Calculated properties

[strained cells' stresses (r2SCAN)] Cu3TaTe3Se (R3m, rhombohedral), temperature: 600, bands: hse06, carriers: electrons, doping: 19: longitudinal modulus used as AMSET input = 67 GPa
[DFT-r2SCAN] Tl4RuF6 (R-3c): ρ_calc = 8.30 g cm⁻³, formation energy with respect to competing phases = 129 meV per atom, crystal binding energy relative to isolated atoms = 3.55 eV per atom
[phonons alone in r2SCAN, at 300 K] ErHgSn (P63/mmc, hexagonal): r2SCAN electron mean free path at 300 K = 17.0 nm
[DD-r2SCANH with spin-orbit coupling] SrCdO2 (P3m1, trigonal): calculated band-gap energy = 3.49 eV
[strained cells' stresses (r2SCAN+rVV10)] AgAuSiSe3 (Cc), temperature: 600, bands: hse06, carriers: electrons, doping: 19: longitudinal modulus used as AMSET input = 52 GPa
[DFT-HSE06] ZnGa3HfN5 (R3m): calculated min. direct gap = 3.30 eV
[Boltzmann equation in PET-MAD, on a structure that the potential relaxed and DFT didn't] AgHgGaSe3 (C2221, orthorhombic), temperature: 300: mean phonon thermal conductivity κph at 300 K from the Peierls-Boltzmann equation with a learned interatomic potential = 0.58 W m⁻¹ K⁻¹, BTE-calculated κ_latt in the direction of easiest heat flow at 300 K (ML interatomic potential) = 0.93 W m⁻¹ K⁻¹, Tr(κL)/3 of the isotope-pure crystal at 300 K from the phonon Boltzmann equation with an ML interatomic potential = 0.58 W m⁻¹ K⁻¹, mean relative phonon linewidth at 300 K (BTE, machine-learning potential) = 4.22 %, relative coherence contribution to the lattice thermal conductivity at 300 K (BTE, machine-learned potential) = 16.23 %, fractional four-phonon scattering rate Γ4/Γ_tot of heat-carrying phonons at 300 K from the Boltzmann transport equation (BTE) using an ML interatomic potential = 25.1 %
[DFT-HSE06] Be8SnTe10 (P2221): calculated band-gap energy = 0.66 eV
[DFT-r2SCAN] CdPt3O4 (Pm-3n): total magnetic moment per atom = 0.00 Bohr magnetons per atom
[DFT-HSE06] PbLuCuSe3 (Pnma, orthorhombic): total magnetic moment per atom = 0.00 Bohr magnetons per atom
[DFT-r2SCAN] ScHfN2 (P4/nmm): bulk modulus K = 248 GPa
[DFT-r2SCAN] CeCmO4 (R-3m, rhombohedral): modulus of elasticity in shear = 37 GPa, Young's modulus of elasticity = 104 GPa
[DFT-r2SCAN] SrCaMgPd2 (Pnma): total magnetic moment per atom = 0.00 Bohr magnetons per atom
[DFT-r2SCAN] Zn3Ga4N6 (Pnnm, orthorhombic), (001) surface plane: specific surface energy = 1.46 J/m²
[r2SCAN+rVV10] Cs5SnAs3 (Pnma, orthorhombic): calculated min. direct gap = 1.06 eV
[DFT-r2SCAN] Fe5AlS8 (F-43m, cubic): lowest Γ-point optical vibrational wavenumber = 102 cm^-1, highest Γ-point phonon frequency without LO–TO splitting = 426 cm^-1